Calculated properties

Calculations on P_{Se} (next to 1 Ca, 4 Mg and 1 Mn) in calcium magnesium manganese selenide (CaMg2MnSe4) in Fmmm (1 in every 16 substituted) with r2SCAN yield a total magnetic moment per cell of 1 μB and a highest spin magnetic moment among all atomic sites of 4.468 μB.

Calculations on the (1 0 0) surface of La2Pd2Cu intermetallic in Immm (9.1 Å thick film) with r2SCAN yield an electronic density of states near the Fermi level (within about 0.2 eV) of 0.836 states/eV per atom.

With rMS-RPBEl, we obtain for a neutral Al vacancy in Cu2InAlS2Se2 in C2 (32-atom cell, from the pure elements) (remark: doubtful: it includes the strain energy of another functional's geometry) a formation energy of 3.31 eV.

With r²SCAN+rVV10, we obtain for As_{Mg} in orthorhombic magnesium germanium nitride in Pna21 (with 12.5% arsenic) a total magnetic moment per cell of 1 μB and a highest spin magnetic moment among all atomic sites of 0.234 μB.

With BEEF-vdW, we obtain for V_{As}^{0} (site 1 of 3) in ordered In0.6Al0.4As in C2/m (relative to the pure elements, supercell of 30 atoms) (remark: doubtful: it includes the strain energy of another functional's geometry) a formation energy of 0.04 eV.

Calculations on Bi_{Sn}^{0} in iron tin bismuth oxide (Fe2SnBiO6) in R3 (relative to the pure elements, supercell of 40 atoms) with r2SCAN (remark: not the ground state) yield a formation energy of 0.72 eV.

Calculations on the (10-10) surface of barium thallium antimonide (BaTlSb) in P63mc (8.4 Å thick film) with HISS (remark: doubtful: it includes the strain energy of another functional's geometry) yield a γ_surf of 0.66 J m⁻².

Calculations on the (1 0 0) surface of In2GaP2Sb in I-4m2 (8.4 Å thick film) with HSE06 yield a calculated band gap of 1.15 eV.

With PET-OMAD-S (machine-learned potential), we obtain for In3P2Sb in Cmc21 a lowest zone-center optical phonon frequency (negative if imaginary) of 16.55 1/cm.

Calculations on Ag_{Pd} in lanthanum cobalt palladium carbide (La2CoPdC) in P4/mmm (1 in every 6 substituted) with r2SCAN yield an a of 5.329 Å, a unit cell dimension c of 3.605 Å, a mean distance between the dopant and its 22 nearest neighbours of 3.718 Å and a volume change per atom of 0.620 %.

Calculations on Pb_{Sn} in Cu2CdSnS2Se2 in Fmm2 (1 in every 4 substituted) with r2SCAN yield an a of 8.102 Å, a lattice parameter b of 8.095 Å, a unit cell dimension c of 11.24 Å, a mean distance between the dopant and its 4 nearest neighbours of 2.640 Å and a volume change per atom of 0.985 %.

With HSE06@PBE, we obtain for GaAl2As3 in P3m1 a calculated minimum direct band gap of 1.908 eV.

Calculations on LaNi2GeSb in P4/nmm with r2SCAN yield a calculated band gap of 0.00 eV.

With LDA, we obtain for the (11-20) surface of ordered Ba2Si0.5Ge0.5 in R-3m (11.1 Å thick film) a calculated band gap of 0.00 eV.

Calculations on LaRh2SbAs in P4/nmm with r2SCAN yield an electronic density of states near the Fermi level (within about 0.2 eV) of 0.638 states/eV per atom.

Calculations on francium zinc cadmium antimonide (Fr2ZnCdSb2) in Amm2 with LC-ωPBE yield a cell volume per atom of 38.3 A^3/atom.

With PBEsol, we obtain for Y_{Sc} (site 2 of 2) in scandium aluminum nitride (ScAl2N3) in Cm (1 in every 6 substituted) an a of 11.71 Å, a lattice parameter b of 3.252 Å, a unit cell dimension c of 7.650 Å, a mean distance between the dopant and its 4 nearest neighbours of 2.169 Å and a volume change per atom of 1.557 %.

Calculations on the (001) surface of MnP-type NiSi in Pnma (5.5 Å film) with PBEsol yield a γ_surf of 2.08 J m⁻².

Calculations on V_{Zr}^{0} (site 1 of 3) in zirconium tin antimonide (Zr5SnSb2) in C2/c (relative to the pure elements, supercell of 32 atoms) with PBEsol yield a formation energy of 1.90 eV.

With rev-vdW-DF2, we obtain for Sc_{Ti} in 1T-titanium(IV) selenide (1 in every 9 substituted) an electronic density of states near the Fermi level (within about 0.4 eV) of 0.283 states/eV per atom.

Calculations on the (1 1 0) surface of yttrium aluminum nitride (Y3AlN) in Cmcm (6.8 Å thick film) with HSE06 (remark: doubtful: it includes the strain energy of another functional's geometry) yield a γ_surf of 1.09 J m⁻².

Calculations on Bi_{Te} in Ag2ZnGeTe4 in I-4 (1 in every 16 substituted) with LDA (remark: doubtful: it includes the strain energy of another functional's geometry) yield a substitution energy of 1.07 eV.

With MACE-MPA-0 (machine-learned potential), we obtain for Sn3As2S6 in P-3 a K_0 of 31 GPa.

With BLYP, we obtain for the (10-10) surface of LaNi2In intermetallic in R-3m (7.7 Å thick film) (remark: doubtful: it includes the strain energy of another functional's geometry) a γ_surf of 0.72 J m⁻².

Calculations on Hg_{Al} (next to 9 Al and 3 Mo) in MoAl5 intermetallic in R-3c (1 in every 40 substituted) with r²SCAN+SOC yield an electronic density of states near the Fermi level (within about 0.4 eV) of 0.220 states/eV per atom.

With PBEsol+DMFT, we obtain for the (110) surface of MnCo2Ga3 in P4/mmm (3.9 Å film) a largest persistent d-electron local moment in the paramagnet of 3.539 μB and a maximum short-time (τ = 0) d-shell moment of 3.684 μB.

With LDA, we obtain for ScFeSi in P-62m an electronic density of states near the Fermi level (within about 0.4 eV) of 0.703 states/eV per atom and a highest spin magnetic moment among all atomic sites of 0.000 μB.

With PBEsol, we obtain for Sr_{La} in lanthanum bismuth telluride (LaBiTe) in Pnma (1 in every 8 substituted) a substitution energy of 0.74 eV.

With HSE06, we obtain for the (001) surface of UBi2 in P4/nmm (8.8 Å film) (remark: not the ground state; doubtful: it includes the strain energy of another functional's geometry) a γ_surf of 0.45 J m⁻².

Calculations on Rh3Pt intermetallic in P63/mmc with r2SCAN yield a cell volume per atom of 14.2 A^3/atom.

Calculations on the (10-10) surface of Sr3PdSn3Bi2 in P-62m (14.1 Å film) with HSE06 (remark: doubtful) yield a work function of 3.01 eV.

With RS-DDH, we obtain for a neutral O vacancy (3-fold site) in ScAgCr2O8 in I-4m2 (36-atom cell) (remark: doubtful) a calculated largest gap near E_F of 1.149 eV.